Calculated properties

AlCaMgZn2 (I-4m2), +1.5% biaxial (001) strain at constant perpendicular cell length by r²SCAN => mean distance to the nearest neighbour 2.721 Å, shortest distance from Zn to its first shell of neighbours 2.464 Å, longest distance from Zn to its first shell of neighbours 2.684 Å
CrCu5 (Cmmm), in the unit cell of CrRh5 by GGA-PBEsol => mean distance to the nearest neighbour 2.625 Å, mean distance from the Cu site to its 12 nearest neighbours 2.649 Å
S3Si2 (R-3m), in the unit cell of Ge2S3 by r²SCAN+rVV10 => mean distance to the nearest neighbour 2.400 Å, mean distance from the Si site to its 6 nearest neighbours 2.447 Å
Cd2P4SiSn (I-4), in the unit cell of Hg2SnSiP4 by r²SCAN => mean distance to the nearest neighbour 2.368 Å, mean distance from the Cd site to its 4 nearest neighbours 2.570 Å
KSrHf2O6 (P4/mmm), on the lattice of KSrNb2O6 by GGA-PBEsol => mean distance to the nearest neighbour 2.161 Å, mean distance from the Hf site to its 6 nearest neighbours 2.002 Å
BaNi2O7Pb2 (I4/mmm), in the unit cell of BaNi2Sn2O7 by r²SCAN => mean distance to the nearest neighbour 2.146 Å, mean distance from the Pb site to its 6 nearest neighbours 2.085 Å
PtSe3TaTe (Cm), -3.6% biaxial (100) strain at constant perpendicular cell length by r²SCAN+D3(BJ) => mean distance to the nearest neighbour 2.530 Å, shortest distance from Ta to its first shell of neighbours 2.453 Å, longest distance from Ta to its first shell of neighbours 2.943 Å
ordered Mg0.75Zn0.25O (C2/m), +1.6% biaxial (010) strain at constant perpendicular cell length by r²SCAN => mean distance to the nearest neighbour 2.119 Å, shortest distance from O to its first shell of neighbours 2.110 Å, longest distance from O to its first shell of neighbours 2.163 Å
AlGaS2Te (Cc) by r²SCAN (remark: doubtful: two programs disagree under PBEsol) => mean distance to the nearest neighbour 2.341 Å
rutile magnesium fluoride, +3% shear deformation between [001] and [110] by GGA-PBEsol => mean distance to the nearest neighbour 1.983 Å, shortest distance from F to its first shell of neighbours 1.983 Å, longest distance from F to its first shell of neighbours 2.012 Å
GeHg2Te4 (I-4), +3.38% shear deformation between [001] and [100] by HSE => mean distance to the nearest neighbour 2.675 Å, shortest distance from Te to its first shell of neighbours 2.599 Å, longest distance from Te to its first shell of neighbours 2.866 Å
ordered SiS0.5Se1.5 (C2), in the unit cell of Ge2SSe3 by r²SCAN => mean distance to the nearest neighbour 2.231 Å, mean distance from the Si site to its 4 nearest neighbours 2.266 Å
F6FePt (R-3) by r²SCAN (remark: doubtful: two programs disagree under PBEsol) => mean distance to the nearest neighbour 1.962 Å, lattice constant a 5.046 Å, mean distance from the Fe site to its 6 nearest neighbours 1.954 Å
AsInS3 (C2/m), in the unit cell of InSbS3 by r²SCAN+D3(BJ) => mean distance to the nearest neighbour 2.465 Å, mean distance from the As site to its 5 nearest neighbours 2.590 Å
CaF6Pd (Fm-3m), in the unit cell of SrPdF6 by r²SCAN => mean distance to the nearest neighbour 1.988 Å, mean distance from the Ca site to its 6 nearest neighbours 2.367 Å
InS3Sc (P21/m), [010] axis strained by +1.5%, remaining dimensions unchanged by HSE06+D3 => mean distance to the nearest neighbour 2.464 Å, shortest distance from In to its first shell of neighbours 2.386 Å, longest distance from In to its first shell of neighbours 2.574 Å
SSeZr (P21/m), +1.5% biaxial (100) strain at constant perpendicular cell length by HSE06+D3 => mean distance to the nearest neighbour 2.604 Å, shortest distance from Se to its first shell of neighbours 2.691 Å, longest distance from Se to its first shell of neighbours 2.704 Å
Ag2CuF6Ga (C2/m) by r²SCAN (remark: doubtful: two programs disagree under PBEsol) => mean distance to the nearest neighbour 1.940 Å, mean distance from the Cu site to its 2 nearest neighbours 1.820 Å
In3P2Sb (Imm2), in the unit cell of In3P2As by r²SCAN => mean distance to the nearest neighbour 2.542 Å, mean distance from the Sb site to its 4 nearest neighbours 2.740 Å
GaAlSe2 (P-6m2), on the lattice of GaAlTe2 by HSE06+D3 => mean distance to the nearest neighbour 2.535 Å, mean distance from the Se site to its 3 nearest neighbours 2.557 Å
ordered In0.5Al0.5P (R3m), +3% biaxial (11-20) strain at constant perpendicular cell length by r²SCAN => mean distance to the nearest neighbour 2.474 Å, shortest distance from Al to its first shell of neighbours 2.411 Å, longest distance from Al to its first shell of neighbours 2.502 Å
Ca2PdRh3 (R-3m), in the unit cell of Ca2Rh3Ni by r²SCAN => mean distance to the nearest neighbour 2.726 Å, mean distance from the Pd site to its 6 nearest neighbours 2.582 Å
Al4AsB2Sb5 (P3m1), +4.5% shear deformation between [0001] and [1-100] by r²SCAN => mean distance to the nearest neighbour 2.433 Å, shortest distance from As to its first shell of neighbours 2.458 Å, longest distance from As to its first shell of neighbours 2.505 Å
Ge2Si (I-4m2), +1.5% shear deformation between [001] and [110] by r²SCAN => mean distance to the nearest neighbour 2.405 Å, shortest distance from Si to its first shell of neighbours 2.398 Å, longest distance from Si to its first shell of neighbours 2.415 Å
HfSe (I41md), on the lattice of HfS by r²SCAN => mean distance to the nearest neighbour 2.599 Å, mean distance from the Se site to its 6 nearest neighbours 2.601 Å
MoNV (P31m), in the unit cell of TiMoN by r²SCAN => mean distance to the nearest neighbour 2.049 Å, mean distance from the V site to its 3 nearest neighbours 2.030 Å
Cl4KNaTl2 (P2/m), in the unit cell of KNaTl2Br4 by r²SCAN => mean distance to the nearest neighbour 3.178 Å, mean distance from the Cl site to its 6 nearest neighbours 3.254 Å
HgBr2 (P3m1), on the lattice of CdBr2 by r²SCAN+rVV10 => mean distance to the nearest neighbour 2.812 Å, mean distance from the Hg site to its 6 nearest neighbours 2.812 Å
NbTi5C6 (P-3m1), +3% uniaxial strain along [0001], other dimensions held by r²SCAN => mean distance to the nearest neighbour 2.193 Å, shortest distance from C to its first shell of neighbours 2.181 Å, longest distance from C to its first shell of neighbours 2.227 Å
ordered Ga0.2In0.8N (I-4m2), in the unit cell of ScIn4N5 by r²SCAN => mean distance to the nearest neighbour 2.139 Å, mean distance from the Ga site to its 4 nearest neighbours 2.033 Å
In4SnTe7 (P-3m1), in the unit cell of SnSb4Te7 by r²SCAN+rVV10 => mean distance to the nearest neighbour 2.967 Å, mean distance from the In site to its 6 nearest neighbours 3.042 Å
NiGe2 (Pnnm), on the lattice of PtGe2 by r²SCAN => mean distance to the nearest neighbour 2.460 Å, mean distance from the Ni site to its 6 nearest neighbours 2.496 Å